We ran PBEsol on rescaled r²SCAN geometries on an unsupported (110) film with a thickness of 0.45 nm, made of cubic W [No. 229] (thickness 2 ML, temperature 300 K, current direction [1-1-1]) (remark: not checked against measurements) and found that its ballistic conductance per width is 9.03 G₀/nm, its ballistic conductance per cross-sectional area is 1.57 ×10¹⁵ S/m², its ratio to the bulk's ballistic conductance per area is 1.64 and its ratio to the bulk's conductivity (at the same constant relaxation time) is 1.24.